OScSe₂Y [#129]; DFT (r2SCAN); mean Bader charge (Y): 2.17 e; mean Bader charge (Sc): 1.79 e; mean Bader charge (O): -1.41 e; mean Bader charge (Se): -1.27 e
AgZnIn4 [P4/mmm]; DFT (r2SCAN); mean Bader charge (Ag): -0.57 e; mean Bader charge (Zn): -0.27 e; mean Bader charge (In): 0.21 e
La3MgNi8 [R3m]; DFT (r2SCAN); mean Bader charge (La): 1.13 e; mean Bader charge (Mg): 1.51 e; mean Bader charge (Ni): -0.61 e
Co₅InLa₁₂ [#71]; DFT (r2SCAN); mean Bader charge (La): 0.76 e; mean Bader charge (Co): -1.46 e; mean Bader charge (In): -1.80 e
K5LiBi2 [P63/mmc]; r²SCAN+rVV10; mean Bader charge (K): 0.71 e; mean Bader charge (Li): 0.83 e; mean Bader charge (Bi): -2.20 e
As₂CaRhRu [#119]; DFT (r2SCAN); mean Bader charge (Ca): 1.46 e; mean Bader charge (Ru): -0.22 e; mean Bader charge (Rh): -0.41 e; mean Bader charge (As): -0.41 e
F₆NaRb₅ [#12]; DFT (r2SCAN); mean Bader charge (Rb): 0.88 e; mean Bader charge (Na): 0.91 e; mean Bader charge (F): -0.88 e
BaPd₂Si₂ [#63]; DFT (r2SCAN); mean Bader charge (Ba): 1.34 e; mean Bader charge (Pd): -0.83 e; mean Bader charge (Si): 0.16 e
La6Co13Sn [I4/mcm]; DFT (r2SCAN); mean Bader charge (La): 1.06 e; mean Bader charge (Co): -0.33 e; mean Bader charge (Sn): -2.02 e
B₄Fe₂Ti [#71]; DFT (r2SCAN); mean Bader charge (Ti): 1.53 e; mean Bader charge (Fe): 0.56 e; mean Bader charge (B): -0.66 e
Pd2Cu2Au3 [C2/m]; DFT (r2SCAN); mean Bader charge (Pd): -0.05 e; mean Bader charge (Cu): 0.35 e; mean Bader charge (Au): -0.20 e
Ca₃PtSb₂ [#62]; r²SCAN+rVV10; mean Bader charge (Ca): 1.39 e; mean Bader charge (Pt): -1.41 e; mean Bader charge (Sb): -1.38 e